DFT results

With HSE12s, we obtain for Bi2 Ga1 Hf6 (101̄0) (P6̄2m, hexagonal) (film thickness 19.7 Å) an electron work function of 3.79 eV.